Simulation summary

formula; space group; case; measured; functional; remark; result
Ta7Ni6; R-3m; Nb substituting for Ta (15-fold site), 1 in 28; -; r²SCAN; -; ΔE_sub 0.1 eV
BaIr2Sn2 intermetallic; #139; -; -; BEEF-vdW; doubtful: it includes the strain energy of another functional's geometry; formation energy -0.4 eV atom⁻¹
FeRhCoGa; F-43m; -; -; GGA-PBEsol; -; B0 210 GPa
potassium manganese mercury chloride (K2MnHgCl6); #2; (110) face, slab thickness = 3.6 Å; -; GGA-PBEsol; not the ground state; VBM depth below vacuum 4.7 eV
Ag2In intermetallic; #62; (001) face, slab thickness = 13.2 Å; -; MACE-MPA-0 (machine-learned potential); -; specific surface energy 0.7 J m⁻²
Zr4IrRh2Co intermetallic; #6; -; -; r²SCAN; -; cell volume per atom 18 Å³ per atom
scandium aluminum telluride (ScAlTe3); #148; -; -; r²SCAN; -; "elastic stiffness c44 19.75 GPa; Sc2Te3–Al2Te3 mixing energy (R-3 endmembers as reference) 40.37 meV atom⁻¹; ν_VRH 0.262; speed of sound (longitudinal, polycrystalline) 3.663 km/s; transverse sound velocity vt of the polycrystalline aggregate 2.081 km/s; Debye temperature ΘD from the average sound velocity 225.0 K"
Mg3YCu8 intermetallic; #1; Va_{Cu}⁰ (site 3 of 4), simulation box of 36 atoms; -; HSE; -; average DOS within approximately ±0.4 eV of the Fermi level 0.376 states/eV per atom
Ti4Cu9Ag3 intermetallic; #221; -; -; EAM (force field); -; "VRH shear modulus G 25.91 GPa; VRH Young's modulus 71.91 GPa; highest Gamma-point phonon wavenumber of the calculated cell 269.3 1/cm; ν_VRH 0.388"
LaYNi4Sn2 intermetallic; #187; (11-20) face, slab thickness = 8.7 Å; -; vdW-DF; -; work function 3.4 eV
ordered Ti2CGe0.5Sn0.5; #187; -; -; r²SCAN; -; "cell parameter a 3.127 Å; c-axis lattice parameter 13.30 Å"
ordered PbS0.4Te0.6; #166; Na_{Pb} (site 1 of 3), 1/20 substitution; -; DFT-LDA; -; "calculated width of the largest electronic gap close to EF 0.540 eV; calculated gap between the highest occupied and lowest unoccupied levels 0.000 eV"
platinum bromide (PtBr3); #15; -; PtBr3 (R-3): formation enthalpy = -129 kJ/mol, or -0.334 eV/atom; rSCAN; doubtful: it includes the strain energy of another functional's geometry; formation energy -0.5 eV atom⁻¹
Y3Ag3Ga8 intermetallic; #12; Sc_{Y} (17-fold site), 1/6 substitution; -; GGA-PBEsol; -; ΔE_sub 0.5 eV
corundum-type V2O3; #167; Sn_{V}, 1/16 substitution; -; HSE; -; ΔE_sub 4.2 eV
Hf2PtGa2; C2/m; Y substituting for Hf (10-fold site), 1 in 12; -; GGA-PBEsol; -; average DOS within approximately ±0.4 eV of the Fermi level 0.598 states/eV per atom
Ta2Mo intermetallic; #164; -; -; r2SCAN+SOC; -; average DOS within approximately ±0.2 eV of the Fermi level 0.975 states/eV per atom
Sc5GeTe5; #12; -; -; SG4; -; average DOS within approximately ±0.4 eV of the Fermi level 0.311 states/eV per atom
hexagonal BiPO4; P3121; Si substituting for P, 1 in 6; -; SevenNet-l3i5 (machine-learned potential); -; ΔE_sub 0.8 eV
Cu4In2SnBi intermetallic; #25; -; -; GGA-PBEsol; -; B0 88 GPa
ordered Ge0.375Sn0.375Si0.25; #8; -; -; SevenNet-l3i5 (machine-learned potential); -; "VRH shear modulus G 21.64 GPa; VRH Young's modulus 57.87 GPa; highest Gamma-point phonon wavenumber of the calculated cell 411.9 1/cm; Ge3Si5–Ge3Sn5 mixing energy (I-42m endmembers as reference) 26.81 meV atom⁻¹; ν_VRH 0.337; HV (empirical estimate) 3.268 GPa"
MgRuCoGe; F-43m; (110) surface, 6.3 Å film; -; SevenNet-l3i5 (machine-learned potential); -; specific surface energy 1.4 J m⁻²
W7MoN8; P2; neutral Mo-on-W antisite (site 3 of 4), 32-atom cell; -; r²SCAN; -; "mean outward relaxation of the nearest neighbours around the defect 0.038 Å; maximum atomic displacement in the host lattice 0.047 Å"
InAl2B2As5; R3m; (11-20) surface, 7.6 Å film; -; r²SCAN; -; VBM depth below vacuum 5.3 eV